Simulation summary

amorphous InGaZnO4, In atom (bonded to 5 O; 3.89 Å from the defect) at an O vacancy (charge +2; the missing O was bonded to 2 In and 1 Ga; nearest metals Ga at 2.1 Å, In at 2.5 Å, In at 2.5 Å, Ga at 2.6 Å and Ga at 3.3 Å)
functional: r2SCAN meta-GGA
remark: not checked against measurements; a learned potential made the glass; without the cell's charged background, about 0.2 eV higher per unit of positive charge; with the core hole its sign may differ
initial-state contribution to the In 1s binding energy shift from the average over In atoms in the defect-free film: 0.12 eV
defect-induced initial-state shift in the In 1s binding energy of the same atom: 0.02 eV

amorphous In-Ga-Zn oxide (In:Ga:Zn = 4:1:1), In atom (bonded to 6 O; 2.84 Å from the defect) at interstitial H (charge -1; as a hydroxyl; nearest metals Zn at 2.5 Å, In at 2.8 Å, In at 2.8 Å, Ga at 3.0 Å and Ga at 3.1 Å)
functional: r2SCAN meta-GGA
remark: not checked against measurements; a learned potential made the glass; it may ionize in a larger cell; metals trap two of the electrons, and in HSE06 such forms are almost never as stable as charge +1; without the cell's charged background, about 0.2 eV higher per unit of positive charge; with the core hole its sign may differ
initial-state contribution to the In 1s binding energy shift from the average over In atoms in the defect-free film: 0.00 eV
defect-induced initial-state shift in the In 1s binding energy of the same atom: 0.15 eV

amorphous In-Ga-Zn oxide (In:Ga:Zn = 2:1:1), In atom (bonded to 5 O and 1 H; to 5 O without the defect; 1.82 Å from the defect) at an O vacancy holding one H (charge +1; as H on metal; the missing O was bonded to 1 In, 1 Ga and 2 Zn; nearest metals In at 1.9 Å, Zn at 2.0 Å, Zn at 2.1 Å, Ga at 2.2 Å and Ga at 3.6 Å)
functional: r2SCAN meta-GGA
remark: not checked against measurements; a learned potential made the glass; without the cell's charged background, about 0.2 eV higher per unit of positive charge; with the core hole its sign may differ
initial-state contribution to the In 1s binding energy shift from the average over In atoms in the defect-free film: 0.24 eV
defect-induced initial-state shift in the In 1s binding energy of the same atom: 0.22 eV